Task: estimate the r²SCAN result for MgSnSiO5 (Amm2) (remark: doubtful).
Answer: hole mass (harmonic mean over directions) 2.704 m_e

Task: estimate the PBE+D3(BJ) result for H2Sb2TiO6 (P-3m1).
Answer: volume 14.5 Å³ per atom

Q: What does r2SCAN+rVV10 give for MnS (manganese monosulfide) (I4̄m2)?
A: The magnetic moment is 0.00 μB per atom.

Task: estimate the GGA-PBE result for Fe₃Mn (C2/m).
Answer: density of states within about 0.4 eV of the Fermi level 1.158 states/eV per atom and largest spin moment on one atom 1.869 μB